First-principles data

| formula | space group | theory | result |
|---|---|---|---|
| monoclinic Mg3In8 | C2/m, monoclinic | r2SCAN | interband imaginary permittivity ε″ at 0.5 eV 166; interband imaginary permittivity ε″ at 0.75 eV 114; interband imaginary permittivity ε″ at 1 eV 94; interband imaginary permittivity ε″ at 1.25 eV 62; interband imaginary permittivity ε″ at 1.5 eV 35; interband imaginary permittivity ε″ at 2 eV 15 |
| orthorhombic YScNi2Al4 | Amm2, orthorhombic | r2SCAN | CIELAB lightness L* 78; redness (a*) -1; CIE 1976 b* coordinate 3; C* value in CIELAB color space 3 |
| hexagonal Ba3LaTc2O9 | P63/mmc, hexagonal | r2SCAN | cell volume per atom 15.5 Å3/atom |
| tetragonal Ca2Sc2CBi2 | I4/mmm, tetragonal | r2SCAN | avg. Bader charge (Ca) 1.39 e; avg. Bader charge (Sc) 1.62 e; avg. Bader charge (C) -2.26 e; avg. Bader charge (Bi) -1.88 e |